Computed values

r2SCAN meta-GGA gives Ba<sub>7</sub>In<sub>3</sub>O<sub>2</sub> in I4/mmm, no. 139 an average volume per atom of 36 Å³/atom. r2SCAN meta-GGA predicts that a B interstitial defect in Y<sub>3</sub>IrO in Cmcm, no. 63 has an E<sub>b</sub> of one added B atom of -0.04 eV, a relaxation volume Ω<sub>rel</sub> of an interstitial boron atom of 10.4 Å3 and a change in total magnetic moment of the cell on adding one B atom of 0.00 μB. r2SCAN+rVV10 predicts that Hg<sub>2</sub>CdSe<sub>3</sub> in Cc, no. 9 has an average volume per atom of 29 Å³/atom. r2SCAN+rVV10 gives Zr2O in P312 an incompressibility of 167 GPa. the study of a defect in HSE06 (with r2SCAN's lattice and size correction) gives Ge on Bi's site in Bi2MoO6 in Aea2 a donor level below the CBM (HSE06) of 0.98 eV, a HSE06 acceptor ionisation energy of the defect, measured from the top of the valence band of 2.41 eV and a HSE06 energy separation between the deepest defect level and the nearest band edge of 0.98 eV. r2SCAN meta-GGA predicts that the (10-10) surface plane of ScCrC<sub>2</sub> in P6<sub>3</sub>/mmc, no. 194 has a work function φ of 3.2 eV. r2SCAN meta-GGA predicts that the (401) surface plane of CuZn<sub>3</sub>InS<sub>5</sub> in C222<sub>1</sub>, no. 20 has a surface energy per unit area of 0.6 J/m^2. DFT-LDA gives Zr<sub>3</sub>GeN in Cmcm, no. 63 (compare: mixture) a computed E<sub>g</sub> (LDA) of 0.00 eV. r2SCAN+rVV10 predicts that the (102) surface plane of BaCdPF in P4/nmm, no. 129 has an electron affinity (semilocal DFT) of 2.30 eV and an ionization energy (IE) calculated with a semilocal XC functional of 3.72 eV. r2SCAN meta-GGA gives Sr<sub>3</sub>Nb<sub>2</sub>O<sub>8</sub> in R-3m, no. 166 a formation energy from the elements of -3.1 eV/atom. r2SCAN+rVV10 predicts that Sc<sub>4</sub>Sb<sub>3</sub>Se in Cmmm, no. 65 has an area-weighted mean surface energy from the Wulff construction of 0.69 J/m^2, a flatness of the equilibrium crystal habit of 1, an elongation of the Wulff shape of 1.07, an equilibrium morphology sphericity of 0.81 and a nanoparticle formation energy (size 5 nm) of -1.154 eV/atom. HSE06+D3 gives chalcopyrite ZnGeAs<sub>2</sub> a computed band-gap energy of 1.3 eV. As measured, ZnGeAs2 (I-42d) has a band gap of 1.15 eV (chalcopyrite, 300 K).